First-principles data

Ag1 B2 Cu1 S4 in I-4 | r2SCAN+rVV10 | net magnetic moment: 0.00 μB per atom
Ge17Si3Se36S4 in P222 | HSEsol | net magnetic moment: 0.00 μB per atom
MgNiP2O7 in P1 | r2SCAN+U (remark: the magnetic order is undecided) | net magnetic moment: 0.06 μB per atom
La1 Pd3 Se4 in Pm-3n | DFT-r2SCAN | net magnetic moment: 0.00 μB per atom
beta-BaZn2P2 | DFT-HSE06 | net magnetic moment: 0.00 μB per atom
V3 W1 in Pm-3n | DFT-r2SCAN | net magnetic moment: 0.00 μB per atom
Nb2 O11 Sr1 V2 in Cc | DFT-r2SCAN | net magnetic moment: 0.00 μB per atom
Cs1 Sb1 Sn1 in P3m1 | DFT-r2SCAN | net magnetic moment: 0.00 μB per atom
Ti6V4Fe19Si11 in P-4 | DFT-r2SCAN (remark: the magnetic order is undecided) | net magnetic moment: 0.02 μB per atom
RuC in F-43m | r2SCAN+rVV10 | net magnetic moment: 0.00 μB per atom
wolframite-type GaNbO4 | DFT-r2SCAN | net magnetic moment: 0.00 μB per atom
Al4 Sr1 in I4/mmm | DFT-r2SCAN | net magnetic moment: 0.00 μB per atom
SrCaZr2O6 in Pmc21 | DFT-r2SCAN | net magnetic moment: 0.00 μB per atom
Mn1 Ni1 Sn1 in Cmcm | DFT-r2SCAN | net magnetic moment: 0.00 μB per atom
Ba13GeO14 in P21/m | DFT-r2SCAN | net magnetic moment: 0.00 μB per atom
Ca1 Hf2 O6 Pt1 in Cmmm | r2SCAN+rVV10 | net magnetic moment: 0.00 μB per atom
Ru3 Si1 Te1 Zr2 in R3m | DFT-r2SCAN | net magnetic moment: 0.00 μB per atom
CsW(O2)F5 in Cm | r2SCAN+rVV10 | net magnetic moment: 0.00 μB per atom
F6 Mg1 Pd1 in Pn-3 | DFT (LDA) | net magnetic moment: 0.00 μB per atom
P2 W1 in Cmce | rev-vdW-DF2 | net magnetic moment: 0.00 μB per atom
ordered Ti5Ge0.5Si2.5 in I422 | DFT-r2SCAN | net magnetic moment: 0.00 μB per atom
Rh1 Te2 in C2/m | vdW-DF-cx | net magnetic moment: 0.00 μB per atom
Ge4 Nd1 O12 Sr3 in P4/mmm | r2SCAN+rVV10 (remark: 4f moments left out) | net magnetic moment: 0.00 μB per atom
Ag2AuCrS4 in Pbam | DFT-r2SCAN | net magnetic moment: 0.00 μB per atom
As2 Bi2 Cs5 In2 Rb1 in C2 | r2SCAN+rVV10 | net magnetic moment: 0.00 μB per atom
O6 Pb1 Sr1 W1 Zn1 in I-4 | DFT-PBEsol | net magnetic moment: 0.00 μB per atom
Hf6 Li2 Mg1 N12 Zr3 in P-3m1 | DFT-r2SCAN | net magnetic moment: 0.00 μB per atom
Pt4InBiTe2 in P-6m2 | DFT-r2SCAN | net magnetic moment: 0.00 μB per atom
Al4 Cu2 Ru1 in R-3m | DFT-PBEsol | net magnetic moment: 0.00 μB per atom
Cu1 Mg1 O4 Ti1 in Imma | r2SCAN+U | net magnetic moment: 0.00 μB per atom
Al4 Co2 Mn1 in R-3m | DFT-r2SCAN | net magnetic moment: 0.00 μB per atom
Cu6 Pd1 Pt1 in Fm-3m | DFT-r2SCAN | net magnetic moment: 0.00 μB per atom